Calculated properties

Compound	Space group	System	Theory	Remark	Result
β-Si₃N₄	-	point defect N_Si, charge +2, spin 1/2, about Cs symmetry, nucleus: N with 2 Si at 1.72 Å, with the most spin	r²SCAN on HSE06 geometries	in a test radical the isotropic part was over 25% off the all-electron value	isotropic ¹⁴N hyperfine coupling a 46.9 MHz; axial ¹⁴N hyperfine coupling b (A∥ = a + 2b) 36.9 MHz
wurtzite AlN	P63mc	interstitial N, charge -2, spin 1/2, about Cs symmetry, nucleus: N with 3 Al at 1.77 to 1.92 Å, part of the defect, 2.08 Å from the atom with the most spin	DD-PBE0 on HSE06 geometries	this charge is never the stable one	isotropic ¹⁴N hyperfine coupling a 35.9 MHz; axial ¹⁴N hyperfine coupling b (A∥ = a + 2b) 19.4 MHz; quadrupole coupling eQVzz/h of ¹⁴N 3.67 MHz; net spin on the atom (in its Voronoi cell) 0.390 electrons
GaN	-	point defect Sb_Ga, charge +1, spin 1/2, about C3v symmetry, nucleus: N with 3 Ga at 1.96 Å and 1 Sb at 2.12 Å, with the most spin	DD-PBE0 on HSE06 geometries	-	isotropic ¹⁴N hyperfine coupling a 85.2 MHz; axial ¹⁴N hyperfine coupling b (A∥ = a + 2b) 10.0 MHz; quadrupole coupling eQVzz/h of ¹⁴N 0.77 MHz; net spin on the atom (in its Voronoi cell) 0.201 electrons
sinoite (Si₂N₂O)	-	nearest-neighbor V_N–Hᵢ pair, charge +1, spin 1/2, about C1 symmetry, nucleus: N with 3 Si at 1.70 to 1.73 Å, 3.17 Å from the atom with the most spin	HSE06	this charge is never the stable one	isotropic ¹⁴N hyperfine coupling a 17.1 MHz; axial ¹⁴N hyperfine coupling b (A∥ = a + 2b) 2.78 MHz; quadrupole coupling eQVzz/h of ¹⁴N -2.23 MHz; field-gradient asymmetry η 0.24; net spin on the atom (in its Voronoi cell) 0.055 electrons; net s spin on the atom (in its PAW sphere) 0.006 electrons